Relaxed structures from a DFT study of interstitial Li at the threading mixed (a+c) dislocation in AlN (P63mc)

They can include metastable forms and reference structures, such as a clean host or a free molecule. Learned potentials proposed many of the starting structures, and made any amorphous part.

The defect in the dipole's cell (Al336LiN336, charge -1), relaxed in r2SCAN:
673
Lattice="18.421 -18.8895 1.8583 18.7425 18.8895 -2.6399 0 0 9.9566" pbc="T T T"
N 21.325 8.983 -1.517
N 22.912 11.655 -1.53
Al 27.491 7.231 -1.405
N 16.745 11.732 -1.437
N 19.856 11.696 -1.399
Al 25.946 9.852 -1.261
N 21.597 14.376 -1.25
N 18.538 14.418 -1.189
N 15.454 14.458 -1.194
Al 26.072 4.572 -1.053
Al 24.44 7.205 -1.079
Al 13.511 9.946 -1.136
Al 15.115 7.211 -0.992
Al 22.885 9.871 -0.989
Al 24.476 12.52 -1.003
Al 23.035 4.521 -0.852
Al 18.264 7.217 -0.878
Al 21.371 7.203 -0.907
Al 16.671 9.918 -0.918
Al 19.798 9.895 -0.874
Al 15.182 12.631 -0.855
N 20.421 17.102 -0.936
N 17.343 17.156 -0.898
Al 27.893 2.009 -0.794
Al 16.832 4.523 -0.799
Al 19.955 4.522 -0.775
Al 18.326 12.6 -0.752
Al 21.426 12.57 -0.797
Al 31.4 1.235 -0.658
Al 24.835 1.849 -0.702
Al 34.519 1.01 -0.596
Al 18.67 1.826 -0.59
Al 21.757 1.822 -0.624
Al 26.649 -0.816 -0.458
Al 17.031 15.332 -0.502
Al 20.114 15.287 -0.531
N 31.882 4.681 -0.282
Al 18.929 18.012 -0.228
Al 9.446 0.46 -0.069
Al 33.415 3.704 -0.072
N 30.477 -4.306 0.014
Al 28.663 -3.495 -0.015
N 7.099 4.417 -0.012
Al 6.564 0.783 0.066
Al 3.512 0.872 0.084
Al 13.178 -3.68 0.238
N 28.985 4.636 0.332
N 8.834 7.097 0.295
Al 5.437 3.542 0.397
N 10.4 9.902 0.436
Al 30.381 -6.173 0.514
N 10.38 4.275 0.482
N 27.443 7.247 0.475
N 8.732 -4.67 0.645
Al 8.626 3.442 0.606
N 25.905 9.88 0.624
Al 11.772 -6.377 0.716
Al 30.558 3.87 0.745
Al 7.196 6.212 0.698
N 11.968 7.122 0.652
N 7.184 -7.28 0.803
N 26.056 4.555 0.828
N 24.419 7.21 0.808
N 13.527 9.947 0.78
Al 29.021 6.393 0.895
N 15.13 7.201 0.92
N 22.86 9.889 0.903
N 24.424 12.561 0.884
Al 10.261 -9.026 0.984
Al 10.283 -3.876 1.013
N 32.691 -1.559 1.002
N 13.676 4.42 0.964
N 23.04 4.511 1.04
Al 10.365 6.135 1.041
N 18.272 7.214 1.026
N 21.368 7.204 0.988
Al 27.477 9.001 1.048
N 16.675 9.93 0.989
N 19.789 9.907 1.026
N 15.166 12.658 1.046
Al 32.329 -3.418 1.113
N 27.935 1.942 1.092
N 16.85 4.503 1.109
N 19.969 4.511 1.125
N 21.388 12.599 1.099
Al 8.754 -6.418 1.214
N 5.844 -4.578 1.184
N 31.416 1.372 1.241
N 24.852 1.829 1.195
Al 11.935 8.985 1.195
N 18.302 12.623 1.15
N 29.567 -0.57 1.312
N 34.513 1.04 1.309
N 12.498 1.621 1.328
N 15.598 1.771 1.309
N 18.688 1.809 1.312
N 21.773 1.808 1.276
Al 25.987 6.34 1.308
N 26.63 -0.832 1.429
Al 27.628 3.733 1.382
Al 13.556 6.271 1.42
Al 24.416 8.982 1.379
Al 13.502 11.801 1.382
N 20.049 15.325 1.365
N 16.945 15.364 1.385
N 7.806 -1.969 1.509
N 20.497 -0.9 1.506
N 23.571 -0.893 1.469
Al 12.156 3.452 1.539
Al 22.93 6.307 1.543
Al 15.078 9.036 1.474
N 4.748 -1.835 1.626
N 11.317 -1.329 1.634
N 14.342 -0.988 1.633
N 17.421 -0.911 1.557
Al 24.611 3.634 1.624
Al 16.713 6.324 1.602
Al 19.839 6.316 1.637
Al 18.226 9.019 1.6
Al 21.339 8.991 1.566
Al 16.7 11.733 1.646
Al 22.923 11.651 1.56
N 22.328 -14.387 1.72
N 19.214 -14.336 1.742
Al 7.402 -3.75 1.744
N 19.218 -3.608 1.734
N 22.299 -3.612 1.69
N 25.404 -3.588 1.695
Al 34.294 -0.795 1.685
Al 15.316 3.593 1.715
Al 21.543 3.615 1.74
Al 19.841 11.689 1.68
N 18.875 18.055 1.668
Al 31.322 -0.546 1.788
N 9.417 0.491 1.794
Al 26.454 0.991 1.831
Al 18.444 3.621 1.769
N 33.391 3.778 1.799
Al 21.567 14.358 1.833
Al 15.255 14.472 1.764
N 16.157 -14.27 1.903
N 20.931 -11.687 1.873
N 24.076 -11.739 1.925
N 22.539 -9.023 1.918
N 20.922 -6.317 1.854
N 24.043 -6.326 1.873
N 16.161 -3.629 1.857
N 28.576 -3.491 1.884
Al 23.355 0.92 1.904
Al 29.56 1.323 1.881
Al 18.472 14.396 1.879
Al 18.86 -17.97 1.98
N 17.835 -11.646 1.979
N 19.424 -8.993 1.953
N 25.683 -9.037 2.029
N 17.833 -6.307 1.953
N 27.194 -6.293 2.014
Al 4.421 -3.644 2.006
N 6.57 0.821 1.956
Al 14.122 0.842 2.007
N 3.526 0.899 1.982
Al 17.186 0.905 1.982
Al 20.267 0.912 1.954
N 16.341 -8.98 2.133
N 13.15 -3.755 2.103
Al 22.074 -1.797 2.144
Al 25.159 -1.766 2.122
Al 28.245 -1.645 2.091
Al 33.031 1.995 2.054
Al 20.382 17.077 2.137
Al 20.739 -15.294 2.23
N 14.776 -6.341 2.185
Al 18.998 -1.797 2.19
Al 11.176 0.53 2.179
Al 17.298 17.124 2.173
Al 17.672 -15.251 2.318
N 14.772 -11.607 2.257
Al 20.785 -4.506 2.35
Al 23.884 -4.498 2.34
Al 15.935 -1.819 2.276
Al 9.488 -1.474 2.338
Al 6.357 -1.014 2.294
N 5.458 3.574 2.304
Al 22.474 -12.616 2.426
N 30.403 -6.203 2.398
Al 17.725 -4.504 2.442
Al 27.007 -4.443 2.398
Al 12.895 -1.966 2.397
Al 3.264 -0.922 2.363
Al 19.375 -12.58 2.459
Al 20.978 -9.903 2.506
Al 24.099 -9.93 2.541
N 13.269 -8.976 2.455
Al 19.396 -7.2 2.514
Al 22.492 -7.213 2.469
N 8.64 3.443 2.496
N 30.425 3.724 2.513
Al 17.898 -9.881 2.62
Al 25.631 -7.202 2.559
N 11.72 -6.345 2.595
N 7.221 6.224 2.607
Al 16.319 -12.538 2.654
N 11.73 -11.601 2.677
Al 27.242 -9.945 2.734
Al 16.341 -7.204 2.691
Al 14.714 -4.551 2.653
Al 8.198 1.602 2.656
Al 5.12 1.746 2.67
Al 2.038 1.802 2.683
Al 28.791 -7.127 2.833
N 10.154 -3.662 2.783
Al 31.967 4.608 2.828
N 28.961 6.36 2.775
Al 14.842 -9.857 2.887
N 10.21 -8.999 2.865
Al 30.295 -4.342 2.921
N 27.43 8.977 2.931
Al 13.299 -7.213 3.016
N 32.141 -3.478 3.012
N 10.42 6.131 2.964
Al 13.301 -12.485 3.053
N 8.697 -6.363 3.093
Al 11.71 -4.558 3.112
Al 7.101 4.38 3.052
N 11.973 8.971 3.112
N 27.528 3.669 3.248
N 25.933 6.311 3.194
Al 11.792 -9.86 3.274
N 13.586 6.254 3.33
N 24.379 8.966 3.267
N 13.522 11.85 3.297
N 12.142 3.457 3.432
N 22.89 6.286 3.437
Al 8.804 7.092 3.358
N 15.094 9.042 3.382
N 22.909 11.656 3.449
Al 10.27 -7.253 3.46
N 24.545 3.601 3.515
Al 29.097 4.611 3.453
N 16.709 6.313 3.506
N 19.815 6.302 3.536
N 18.224 9.023 3.503
N 21.321 8.986 3.461
Al 10.363 9.913 3.506
N 7.298 -3.664 3.609
N 34.227 -0.781 3.57
N 15.296 3.571 3.622
N 21.494 3.588 3.639
Al 10.421 4.309 3.567
Al 27.492 7.23 3.574
N 19.848 11.701 3.579
N 16.714 11.767 3.555
N 31.29 -0.576 3.663
N 26.394 0.969 3.731
N 18.41 3.597 3.673
Al 11.95 7.144 3.713
Al 25.945 9.852 3.717
N 21.594 14.377 3.725
N 15.391 14.573 3.711
Al 8.849 -4.628 3.765
N 23.298 0.89 3.805
N 29.516 1.283 3.77
Al 13.491 9.988 3.827
N 18.532 14.424 3.778
N 18.869 -17.945 3.881
Al 7.23 -7.262 3.901
N 4.347 -3.596 3.896
N 14.094 0.806 3.903
N 17.148 0.872 3.881
N 20.218 0.881 3.855
N 33.012 2.031 3.933
Al 26.069 4.574 3.924
Al 24.438 7.206 3.899
N 22.016 -1.828 4.045
N 25.094 -1.794 4.026
N 28.155 -1.651 3.968
Al 13.652 4.467 4.024
Al 15.109 7.225 3.982
Al 22.883 9.872 3.989
Al 24.475 12.521 3.974
N 20.42 17.106 4.038
N 20.753 -15.27 4.132
N 18.947 -1.832 4.089
Al 32.62 -1.718 4.062
N 11.156 0.558 4.053
Al 23.031 4.524 4.125
Al 18.259 7.224 4.099
Al 21.369 7.205 4.07
Al 16.655 9.94 4.057
Al 19.794 9.899 4.103
Al 15.142 12.723 4.095
N 17.349 17.178 4.077
N 17.674 -15.225 4.212
N 20.729 -4.534 4.247
N 23.8 -4.531 4.241
N 15.889 -1.86 4.172
N 9.431 -1.372 4.238
N 6.298 -0.96 4.196
Al 27.881 2.012 4.177
Al 16.829 4.527 4.178
Al 19.952 4.525 4.203
Al 18.319 12.61 4.224
Al 21.423 12.572 4.18
N 22.483 -12.597 4.329
Al 5.852 -4.599 4.283
N 17.671 -4.536 4.335
N 26.822 -4.509 4.27
N 12.874 -2.022 4.276
N 3.206 -0.875 4.261
Al 31.383 1.211 4.315
Al 24.821 1.859 4.273
N 19.371 -12.563 4.355
N 20.966 -9.9 4.405
N 24.101 -9.934 4.448
N 19.361 -7.214 4.409
N 22.466 -7.23 4.371
Al 29.536 -0.541 4.412
Al 34.482 0.973 4.366
Al 12.499 1.689 4.398
Al 15.581 1.803 4.384
Al 18.666 1.828 4.388
Al 21.748 1.826 4.355
Al 20.117 15.291 4.44
Al 17.043 15.351 4.444
N 16.302 -12.517 4.54
N 17.873 -9.876 4.512
N 25.613 -7.232 4.469
N 14.647 -4.589 4.536
Al 26.585 -0.782 4.52
N 8.146 1.665 4.547
Al 17.379 -17.036 4.607
N 16.293 -7.219 4.58
N 29.818 -4.444 4.641
Al 7.75 -2.042 4.608
Al 17.404 -0.887 4.636
Al 20.473 -0.882 4.586
Al 23.539 -0.872 4.551
N 1.992 1.845 4.582
N 5.078 1.793 4.569
N 27.26 -9.969 4.65
N 28.782 -7.184 4.747
Al 4.711 -1.865 4.704
Al 11.288 -1.207 4.729
Al 14.329 -0.945 4.709
N 31.879 4.67 4.694
Al 19.248 -14.373 4.825
Al 22.347 -14.416 4.794
N 14.801 -9.864 4.772
Al 19.198 -3.592 4.816
Al 22.256 -3.597 4.771
Al 25.306 -3.569 4.798
Al 28.26 -3.467 4.771
Al 18.94 18.02 4.751
N 13.257 -12.499 4.93
N 13.239 -7.241 4.899
Al 20.913 -6.306 4.932
Al 24.017 -6.309 4.942
Al 16.159 -3.604 4.944
Al 9.444 0.461 4.91
Al 33.413 3.689 4.903
Al 16.213 -14.315 4.995
Al 20.945 -11.701 4.952
Al 24.072 -11.748 4.995
Al 19.435 -8.992 5.035
Al 22.535 -9.021 4.993
Al 17.838 -6.295 5.037
N 11.623 -4.638 4.979
Al 6.56 0.783 5.045
N 7.099 4.418 4.967
Al 17.87 -11.663 5.066
Al 25.664 -9.032 5.099
Al 27.151 -6.247 5.085
Al 3.503 0.871 5.062
N 11.744 -9.882 5.155
Al 16.369 -8.98 5.222
Al 13.176 -3.68 5.216
N 10.211 -7.284 5.339
Al 14.797 -6.322 5.28
N 28.996 4.628 5.314
N 8.836 7.102 5.276
Al 14.828 -11.632 5.352
Al 5.435 3.542 5.375
N 10.407 9.92 5.424
Al 30.279 -6.047 5.496
N 10.38 4.277 5.461
N 27.447 7.243 5.453
Al 13.313 -8.99 5.55
N 8.731 -4.67 5.624
Al 8.625 3.443 5.585
N 11.969 7.125 5.631
N 25.907 9.877 5.601
Al 11.771 -6.377 5.695
Al 30.565 3.841 5.73
Al 7.197 6.214 5.677
N 13.545 9.939 5.744
Al 11.79 -11.632 5.776
N 7.183 -7.28 5.781
N 26.056 4.556 5.805
N 24.42 7.209 5.786
N 13.676 4.42 5.942
Al 29.025 6.387 5.871
N 15.132 7.197 5.895
N 22.862 9.887 5.881
N 24.429 12.559 5.861
Al 10.261 -9.027 5.963
Al 10.283 -3.877 5.991
N 32.718 -1.522 5.986
N 23.037 4.514 6.018
Al 10.367 6.137 6.019
N 18.272 7.213 6.003
N 21.368 7.203 5.966
Al 27.48 8.998 6.026
N 16.678 9.928 5.964
N 19.792 9.904 6.003
N 15.203 12.712 6.017
Li 30.051 -3.322 6.116
N 27.929 1.945 6.066
N 16.85 4.502 6.086
N 19.968 4.511 6.103
N 18.322 12.625 6.129
N 21.397 12.597 6.077
Al 8.754 -6.419 6.193
N 5.843 -4.578 6.162
N 31.401 1.398 6.209
N 24.84 1.842 6.172
Al 11.943 8.99 6.167
N 29.557 -0.574 6.292
N 34.512 1.07 6.271
N 12.497 1.621 6.306
N 15.597 1.771 6.287
N 18.686 1.809 6.29
N 21.768 1.81 6.255
Al 25.989 6.34 6.286
Al 13.56 11.762 6.349
N 20.099 15.33 6.339
N 23.553 -0.888 6.449
N 26.581 -0.775 6.41
Al 27.63 3.735 6.357
Al 13.557 6.27 6.397
Al 24.418 8.981 6.357
N 17.088 15.381 6.351
N 17.33 -16.999 6.502
Al 32.491 -3.299 6.514
N 7.806 -1.969 6.487
N 17.418 -0.911 6.536
N 20.49 -0.9 6.486
Al 12.156 3.452 6.517
Al 22.93 6.308 6.521
Al 15.087 9.025 6.451
Al 21.342 8.989 6.544
Al 22.929 11.648 6.537
N 28.243 -3.327 6.609
N 4.747 -1.834 6.603
N 11.317 -1.329 6.612
N 14.341 -0.989 6.611
Al 24.608 3.641 6.604
Al 16.715 6.322 6.579
Al 19.84 6.316 6.614
Al 18.231 9.016 6.576
Al 16.721 11.724 6.61
N 18.914 18.065 6.649
N 22.326 -14.388 6.698
N 19.208 -14.341 6.72
Al 7.402 -3.75 6.721
N 19.209 -3.609 6.714
N 22.276 -3.613 6.674
N 25.338 -3.586 6.701
Al 34.323 -0.752 6.658
Al 15.316 3.592 6.693
Al 18.444 3.621 6.748
Al 21.542 3.616 6.718
Al 19.854 11.682 6.658
N 20.918 -6.319 6.833
N 16.158 -3.63 6.836
Al 31.323 -0.533 6.757
N 9.417 0.491 6.773
Al 26.438 1.022 6.82
N 33.388 3.785 6.777
Al 21.596 14.354 6.812
N 16.152 -14.278 6.88
N 20.929 -11.69 6.852
N 24.077 -11.737 6.904
N 19.422 -8.996 6.932
N 22.538 -9.026 6.897
N 17.831 -6.308 6.932
N 24.035 -6.327 6.85
N 6.57 0.822 6.934
Al 20.265 0.912 6.934
Al 23.351 0.924 6.883
Al 29.553 1.327 6.861
Al 18.557 14.393 6.864
Al 15.541 14.459 6.881
Al 18.843 -17.978 6.957
N 17.833 -11.649 6.958
N 25.687 -9.031 7.011
N 27.197 -6.253 7.004
Al 4.421 -3.643 6.982
Al 14.121 0.842 6.986
N 3.525 0.901 6.96
Al 17.185 0.905 6.96
Al 33.03 2.004 7.036
N 16.34 -8.982 7.111
N 13.15 -3.756 7.082
Al 22.066 -1.797 7.126
Al 25.146 -1.758 7.102
Al 28.179 -1.602 7.066
Al 20.409 17.078 7.119
Al 20.735 -15.296 7.207
N 14.771 -11.612 7.236
N 14.775 -6.342 7.164
Al 18.994 -1.798 7.17
Al 11.176 0.53 7.157
Al 17.353 17.137 7.154
Al 17.664 -15.263 7.293
Al 20.775 -4.508 7.331
Al 23.86 -4.503 7.33
Al 15.934 -1.82 7.255
Al 9.489 -1.475 7.316
Al 6.358 -1.014 7.271
Al 3.266 -0.92 7.34
N 5.458 3.575 7.282
Al 19.373 -12.584 7.437
Al 22.474 -12.616 7.405
N 13.269 -8.977 7.433
Al 22.491 -7.216 7.446
Al 17.721 -4.506 7.422
Al 27.02 -4.387 7.4
Al 12.894 -1.966 7.376
Al 20.978 -9.905 7.484
Al 24.102 -9.927 7.519
Al 19.394 -7.203 7.492
Al 25.639 -7.188 7.526
N 30.455 -6.161 7.477
N 8.64 3.445 7.475
N 30.427 3.727 7.503
Al 16.318 -12.544 7.632
Al 17.897 -9.883 7.599
N 11.72 -6.346 7.573
Al 14.713 -4.552 7.631
Al 8.198 1.603 7.635
Al 5.12 1.747 7.648
N 7.223 6.228 7.586
N 11.731 -11.604 7.655
Al 27.248 -9.935 7.713
Al 16.34 -7.205 7.67
Al 2.04 1.806 7.661
N 10.212 -9.001 7.843
Al 28.819 -7.094 7.809
N 10.156 -3.662 7.76
Al 31.966 4.616 7.807
N 28.961 6.362 7.752
Al 14.841 -9.861 7.865
N 10.421 6.132 7.941
N 27.43 8.978 7.909
Al 13.3 -12.494 8.029
Al 13.299 -7.214 7.994
Al 7.102 4.382 8.03
N 8.7 -6.364 8.071
Al 11.711 -4.559 8.09
N 11.983 8.968 8.086
Al 30.954 -4.35 8.158
N 27.529 3.664 8.224
N 25.934 6.309 8.173
N 24.381 8.965 8.246
Al 11.793 -9.863 8.252
N 13.587 6.25 8.308
Al 8.807 7.096 8.335
N 13.596 11.775 8.263
Al 10.271 -7.255 8.438
N 32.61 -3.297 8.396
N 12.142 3.457 8.411
Al 29.093 4.614 8.428
N 22.892 6.283 8.416
N 15.11 9.019 8.363
N 34.327 -0.702 8.547
N 24.55 3.596 8.496
Al 10.421 4.308 8.544
N 16.715 6.305 8.485
N 19.82 6.298 8.515
N 18.236 9.011 8.479
Al 10.378 9.917 8.48
N 7.305 -3.664 8.586
N 31.349 -0.539 8.625
N 15.297 3.569 8.6
N 21.498 3.585 8.617
Al 8.853 -4.629 8.742
N 26.416 0.956 8.724
N 18.413 3.594 8.652
Al 11.951 7.14 8.691
N 20.225 0.879 8.835
N 23.31 0.886 8.785
N 29.53 1.283 8.751
N 18.868 -17.938 8.858
Al 7.233 -7.264 8.879
N 4.365 -3.596 8.872
N 14.096 0.806 8.881
N 17.151 0.871 8.86
N 33.032 2.05 8.921
N 22.039 -1.829 9.027
N 25.139 -1.796 9.006
N 28.253 -1.705 8.985
N 11.158 0.558 9.031
Al 13.653 4.465 9.003
N 20.753 -15.267 9.109
N 18.957 -1.832 9.068
Al 32.76 -1.569 9.082
N 17.674 -15.218 9.187
N 20.755 -4.531 9.23
N 23.876 -4.525 9.234
N 15.894 -1.86 9.151
N 9.434 -1.373 9.217
N 6.306 -0.959 9.173
N 3.223 -0.872 9.239
N 19.372 -12.56 9.333
N 22.485 -12.594 9.307
Al 5.863 -4.601 9.261
N 17.68 -4.535 9.314
N 27.094 -4.45 9.339
N 12.876 -2.022 9.254
N 20.97 -9.897 9.383
N 24.107 -9.926 9.426
N 19.367 -7.211 9.387
N 22.479 -7.223 9.35
N 25.639 -7.211 9.441
Al 29.596 -0.541 9.387
Al 12.501 1.688 9.377
Al 15.583 1.802 9.363
N 16.302 -12.514 9.518
N 17.875 -9.874 9.49
N 14.65 -4.588 9.514
Al 23.569 -0.878 9.528
N 8.149 1.666 9.525
N 5.083 1.794 9.547
Al 17.381 -17.025 9.583
N 27.27 -9.955 9.629
N 16.296 -7.218 9.558
Al 7.755 -2.043 9.587
Al 17.41 -0.888 9.614
Al 20.486 -0.885 9.564
N 2.004 1.849 9.56
N 28.83 -7.145 9.722
Al 22.297 -3.598 9.748
Al 4.723 -1.866 9.682
Al 11.29 -1.208 9.708
Al 14.332 -0.946 9.687
Al 19.249 -14.369 9.802
Al 22.348 -14.414 9.772
N 14.802 -9.862 9.75
Al 19.212 -3.593 9.794
Al 25.427 -3.566 9.757
N 13.257 -12.495 9.907
Al 20.946 -11.698 9.93
N 13.24 -7.24 9.878
Al 20.92 -6.304 9.911
Al 24.035 -6.307 9.924
Al 16.164 -3.604 9.922
Al 16.213 -14.312 9.973
Al 17.871 -11.661 10.044
Al 24.074 -11.744 9.973
Al 19.437 -8.99 10.013
Al 22.538 -9.017 9.972
Al 17.842 -6.295 10.015
N 11.624 -4.638 9.957
N 11.744 -9.881 10.134
Al 25.67 -9.023 10.076
Al 27.184 -6.255 10.068
Al 16.37 -8.978 10.2
Al 14.828 -11.629 10.329
N 10.211 -7.284 10.317
Al 14.798 -6.322 10.258
Al 13.314 -8.989 10.528
Al 11.79 -11.63 10.754
N 17.354 -16.977 11.482
